DFT results

formula & symmetry & system & method & remark & result \\
\hline
tetragonal barium titanium oxide & - & Cl_i & r2SCAN meta-GGA & the perfect host is probably unstable at 0 K; the guest may have taken a host atom's site & shortest Cl–Ti bond length, q = +1 2.35 Å; shortest Cl–Ti bond length, q = -1 2.39 Å \\
Pb2ZrTiO6 & R3m & interstitial Cl & HSE06 hybrid DFT & the guest may have taken a host atom's site; this charge state isn't settled & shortest Cl–Ti bond length, q = +1 2.38 Å \\